formula  system  functional  remark  a_iso(⁹¹Zr) [MHz]
monoclinic ZrO2  Pd on the Zr site (Pd_Zr), charge +1, spin 1/2, about C1 symmetry, nucleus: Zr with 7 O at 2.05 to 2.36 Å, 2.36 Å from the atom with the most spin  r2SCAN on HSE06 geometries  hardly checked against measurements for such a metal; a lower, rearranged state exists; the isotropic part is numerically unsure by about 3 MHz; the isotropic part lacks core polarization; in a test radical the isotropic part was over 25% off the all-electron value  7.01